Calculated properties

Within r2SCAN with HSE06 band edges, Li on Zn's site in clinopyroxene CaZnGe2O6 (C2/c) (remark: further charges may be stable) is found to have a ZPL of the conduction-band-to-defect transition (initial charge state 0) of 3.52 eV, a lattice relaxation energy for electron capture by the 0 charge state of 1.43 eV, an avg. phonon energy (e⁻ capture at q = 0) of 55 meV, a S (Huang–Rhys, lower bound) for e⁻ capture at q = 0 of 25.8, a classical electron capture barrier for charge state 0 of 0.77 eV and an emission peak energy for radiative electron capture in charge state 0 of 2.09 eV. Within r2SCAN, the monoclinic Cu₂HgGeSe₂S₂ (001) surface (C2, no. 5) (terminated by a half layer of Hg, with Se beneath) is found to have a γ_surf of 0.4 J/m^2.